DFT results

TiMoNiAl [F-43m] was studied in r2SCAN, where its ρ$_{calc}$ equals 6.824 g/cm³, its nearest-neighbor distance averaged over all atoms equals 2.627 Å, its a equals 6.067 Å and its ⟨d⟩ from the Ti site to its 8 NNs equals 2.627 Å. tetragonal Au$_3$Hf$_2$Mg [P4/mmm] was studied in r2SCAN, where its ρ$_{calc}$ equals 14.41 g/cm³, its nearest-neighbor distance averaged over all atoms equals 2.895 Å, its a equals 3.175 Å and its ⟨d⟩ from the Hf site to its 12 NNs equals 3.015 Å. Within r2SCAN, trigonal Cd$_2$RaP$_2$ [P$\bar{3}$m1] is found to have a ρ$_{calc}$ of 6.350 g/cm³, a nearest-neighbor distance averaged over all atoms of 2.816 Å, an a of 4.455 Å, a cell parameter along the c axis of 7.803 Å and a ⟨d⟩ from the P site to its 4 NNs of 2.701 Å. Within r2SCAN, cubic MnFeNb$_2$ [Fm$\bar{3}$m] is found to have a ρ$_{calc}$ of 8.551 g/cm³, a nearest-neighbor distance averaged over all atoms of 2.654 Å, an a of 6.130 Å and a ⟨d⟩ from the Fe site to its 8 NNs of 2.654 Å. La2LuO3 [P-3m1] was studied in r2SCAN, where its ρ$_{calc}$ equals 8.898 g/cm³, its nearest-neighbor distance averaged over all atoms equals 2.410 Å, its a equals 3.445 Å, its cell parameter along the c axis equals 9.090 Å and its ⟨d⟩ from the Lu site to its 6 NNs equals 2.283 Å. Within r2SCAN, rhombohedral InZnIrBa [R3m] is found to have a ρ$_{calc}$ of 8.090 g/cm³, a nearest-neighbor distance averaged over all atoms of 2.847 Å, an a of 4.457 Å, a cell parameter along the c axis of 18.25 Å and a ⟨d⟩ from the Ir site to its 6 NNs of 2.677 Å. tetragonal SnPbAs$_2$ [I$\bar{4}$2d] was studied in PBEsol, where its ρ$_{calc}$ equals 6.991 g/cm³, its nearest-neighbor distance averaged over all atoms equals 2.700 Å, its a equals 7.235 Å, its cell parameter along the c axis equals 8.636 Å and its ⟨d⟩ from the Pb site to its 4 NNs equals 2.949 Å. orthorhombic Al$_3$Pt$_2$Ir [Cmmm] was studied in r2SCAN, where its ρ$_{calc}$ equals 13.01 g/cm³, its nearest-neighbor distance averaged over all atoms equals 2.620 Å, its a equals 4.397 Å, its unit cell dimension b equals 13.24 Å, its cell parameter along the c axis equals 2.910 Å and its ⟨d⟩ from the Pt site to its 8 NNs equals 2.647 Å. Ba4Si3GeO12 [P1] was studied in PBEsol, where its ρ$_{calc}$ equals 4.653 g/cm³, its nearest-neighbor distance averaged over all atoms equals 1.841 Å, its a equals 4.560 Å, its unit cell dimension b equals 5.603 Å, its cell parameter along the c axis equals 12.54 Å and its mean interatomic distance between silicon and its 4 nearest neighbouring atoms equals 1.645 Å. Within r2SCAN, tetragonal Al$_2$RhPd$_3$Ta$_2$ [I4mm] is found to have a ρ$_{calc}$ of 11.70 g/cm³, a nearest-neighbor distance averaged over all atoms of 2.634 Å, an a of 4.075 Å, a cell parameter along the c axis of 14.32 Å, a mean interatomic distance between rhodium and its 13 nearest neighbouring atoms of 2.791 Å and a mean interatomic distance between palladium and its 13 nearest neighbouring atoms of 2.807 Å. Zn4S3Se [P-4m2] was studied in r2SCAN, where its ρ$_{calc}$ equals 4.460 g/cm³, its nearest-neighbor distance averaged over all atoms equals 2.353 Å, its a equals 3.861 Å, its cell parameter along the c axis equals 10.91 Å and its ⟨d⟩ from the Zn site to its 4 NNs equals 2.364 Å. Cu2In4SbPTe4 [C222] was studied in r2SCAN, where its ρ$_{calc}$ equals 5.708 g/cm³, its nearest-neighbor distance averaged over all atoms equals 2.605 Å, its a equals 6.247 Å, its unit cell dimension b equals 18.64 Å, its cell parameter along the c axis equals 6.243 Å and its ⟨d⟩ from the P site to its 4 NNs equals 2.587 Å. Within r2SCAN, tetragonal Al$_2$Mn [P4/mmm] is found to have a ρ$_{calc}$ of 3.692 g/cm³, a nearest-neighbor distance averaged over all atoms of 2.524 Å, an a of 4.292 Å, a cell parameter along the c axis of 2.660 Å and a ⟨d⟩ from the Al site to its 15 NNs of 3.182 Å. Zr2Mg3Ge [Pmm2] was studied in r2SCAN, where its ρ$_{calc}$ equals 4.425 g/cm³, its nearest-neighbor distance averaged over all atoms equals 2.789 Å, its a equals 3.228 Å, its unit cell dimension b equals 4.685 Å, its cell parameter along the c axis equals 8.137 Å and its ⟨d⟩ from the Mg site to its 3 NNs equals 2.707 Å. orthorhombic AlNb [Cmcm] was studied in r2SCAN, where its ρ$_{calc}$ equals 5.906 g/cm³, its nearest-neighbor distance averaged over all atoms equals 2.580 Å, its a equals 3.441 Å, its unit cell dimension b equals 10.12 Å, its cell parameter along the c axis equals 3.870 Å and its ⟨d⟩ from the Al site to its 2 NNs equals 2.483 Å. monoclinic Pt$_5$Pd [C2/m] was studied in r2SCAN, where its ρ$_{calc}$ equals 19.69 g/cm³, its nearest-neighbor distance averaged over all atoms equals 2.770 Å, its a equals 9.215 Å, its unit cell dimension b equals 2.777 Å, its cell parameter along the c axis equals 7.882 Å and its conventional unit-cell parameter β equals 115.2 deg.